{"formula": "bare monoclinic ZrO2(-111)", "case": "surface Zr atom (bonded to 6 O, and to O of the adsorbate; 1.1 Å below the adsorbate-free surface's top heavy atom) beside intact adsorbed N2O, coverage 0.75 per nm²", "xc": "PBEsol ΔSCF on r²SCAN+rVV10 geometries", "remark": "its lab check passed, but had no case like this; its calibration, in a metal, may not carry over; less sure for a transition metal in a compound", "Zr 3d5/2 core-level binding energy (CLBE, from the surface's pre-adsorption vacuum level, aligned to one measured peak) [eV]": 186.63}